Simulation summary

Np1 O4 Rh1 (No. 109) was studied in r2SCAN+U, where its E_f equals -2.2 eV per atom. Ag7 Ca3 Ga2 (No. 166) was studied in DFT (r2SCAN) (remark: metallic, and in good metals electrons carry most of the heat), where its K/G equals 4.24, its longitudinal sound velocity equals 3.62 km s⁻¹, its speed of sound (transverse waves) equals 1.54 km s⁻¹, its average sound velocity equals 1.74 km s⁻¹, its T_Debye equals 188 K and its lower limit of lattice thermal conductivity equals 0.49 W/mK. Within r2SCAN+rVV10, KNp2Br6 (C2/m) is found to have a volume magnetization μ0M of 0.31 T. Within r2SCAN shifted to the HSE06 gap, F8 Sr1 Y2 (No. 5) is found to have a refractive index approximately perpendicular to (001) at a wavelength of 589 nm of 1.54, a n (λ = 589 nm, E at 6° to a) of 1.55 and a refractive index along the b axis at 589 nm of 1.55. Co2 Ir1 Pt2 Rh2 (No. 12) was studied in DFT (r2SCAN), where its net spin moment equals 0.9 Bohr magnetons per atom. Ag2 Cu5 (No. 139) was studied in DFT (r2SCAN), where its plasma frequency ωp equals 8.58 eV, its Fermi-surface rms average of vF equals 11.4 ×10⁵ m/s, its product of resistivity and mean free path equals 7.76 ×10⁻¹⁶ Ω m², its minimum unscreened plasma frequency equals 8.10 eV, its max. plasma freq. equals 8.81 eV and its product of resistivity and electron mean free path along the most favourable axis equals 7.20 ×10⁻¹⁶ Ω m². Y6Fe2Sn (Immm) was studied in DFT (r2SCAN), where its atomic volume equals 26 A^3/atom. Pd3CuZn2 (Cmmm) was studied in DFT (r2SCAN), where its mean Bader charge on palladium atoms equals -0.40 e, its mean Bader charge on copper atoms equals 0.20 e and its mean Bader charge on zinc atoms equals 0.50 e.